Computed values

Formula  Symmetry  Functional  Remark  Result
K3LiIrO4  C2/c  DFT (r2SCAN)  -  V/N 16.3 Å3/atom
TaRu6Al5 intermetallic  Cmmm, no. 65  r2SCAN, for the best-conducting or the mean polarisation  above a zero of ε1 at 1.64 eV that is too damped to count  lowest plasmon energy for the electric field along the most conductive direction or averaged over directions 23.16 eV